Simulation summary

crystal, case, functional, remark, result
"GaN (10-10) surface, otherwise clean", "reaction CH3* + H* → CH4(g) (recombinative desorption) at two bonded surface atoms (Al-CH3 and N-H), slab model with a 1.32 nm² lateral cell", transition-state theory on RPBE//r2SCAN+rVV10, r2SCAN+rVV10 missed its lab check on barriers, log10 of the rate constant of crossing the barrier in s⁻¹ (700 °C) 3.7; log10 of the rate constant of crossing the barrier in s⁻¹ (900 °C) 5.3; log10 of the rate constant of crossing the barrier in s⁻¹ (1100 °C) 6.4
L12 Ni3Si, -, PBEsol, not checked against measurements, electron-phonon coupling constant λ 0.106; transport electron-phonon coupling constant λ_tr 0.130; logarithmic average phonon energy ω_log 18.4 meV
"V_O defect in amorphous In-Ga-Zn oxide, In/Ga/Zn = 2/3/1", "realization no. 8 of the 174-atom cell, electron chemical potential at the CBM, atomic reference ½O2", HSE06, a learned potential made the glass; not checked against measurements, formation energy at the most stable site (charge 0) 2.31 eV
amorphous InGaZnO4, "O atom (bonded to 1 In and 3 Zn; 3.66 Å from the defect) at an O vacancy holding two H (charge +2; as one H on metal and a hydroxyl; the missing O was bonded to 3 In and 1 Ga; nearest metals In at 2.1 Å, In at 2.2 Å, Ga at 2.3 Å, In at 2.4 Å and Ga at 3.4 Å)", r²SCAN, such values missed their lab check; a learned potential made the glass, quadrupole coupling C_Q of ¹⁷O 3.25 MHz; field-gradient asymmetry η 0.78
formation of Br⁻ and neutral AlBr2(thf) by DEA to AlBr3(thf) in the gas phase, thf: tetrahydrofuran, PBE0-D3(BJ)//ωB97X-D3(BJ), not checked against measurements, thermochemical threshold energy at 0 K 1.22 eV
"wurtzite AlN doped with 25% Y on the cation sites, with the dopants aligned in continuous columns along the c axis", "relaxed lattice, Al36Y12N48 simulation cell", HSE06, -, static permittivity perpendicular to c (at fixed strain) 9.88; static permittivity along c (at fixed strain) 11.89
an O vacancy near the interface of amorphous ZrO2 on amorphous Al2O3, "1.8 Å into the amorphous ZrO2 from interface 1, at a site bonded to 4 Zr", HISS, one site in one model; a lower structure may be missing; the same calculation in HSE06 missed its lab check, effective correlation energy U (charge +1) 0.18 eV
amorphous In-Ga-Zn oxide (In:Ga:Zn = 1:3:6), "H atom (neighbours Ga at 1.56 Å (which has 3 O), Zn at 2.08 Å (4 O); nearest O at 2.40 and 2.63 Å) at interstitial H (charge -1; as H on metal; nearest metals Ga at 1.6 Å, Zn at 2.1 Å, In at 2.7 Å, Zn at 3.2 Å and Ga at 3.3 Å)", LAK on r2SCAN geometries, "such values missed their lab check, which had only other elements; a learned potential made the glass; usually not the lowest form at this charge; includes a lasting rearrangement of the glass", quadrupole coupling C_Q of ²H 0.078 MHz; field-gradient asymmetry η 0.12